Computed values

PBEsol predicts that Cl on O's site in a stack of amorphous Al2O3 between Mo(110) electrodes (1.8 Å from the electrode's outer plane at interface 1, at a site bonded to 1 Al + 3 Mo, 8.9×10¹³ per cm²) (remark: one site in one model; includes another atom's leaving its site; includes a wider rearrangement of the stack; not checked against measurements) has a defect formation energy, E_F set by the metal electrode, μ from the total energies of the Cl2 and O2 molecules of 2.87 eV.